Crystal & Symmetry & Case & Functional & Result \\
\hline
TaW5Mo & Fmm2 & vanadium dopant on a W site (site 1 of 5), 5% V substitution & HSEsol & density of states N(E) averaged over approximately EF ± 0.4 eV 0.350 states/eV per atom \\
NaMnCl3 & R-3 & (0001) surface, 12.3 Å film & r2SCAN+rVV10 & net magnetization 1.0 μB/atom \\
KYSiSe2S2 & P21 & - & PBEsol & computed band gap 2.3 eV \\
BaSrCaAg3O6 & Cm & - & PBEsol & cell volume per atom 15 Å^3/atom \\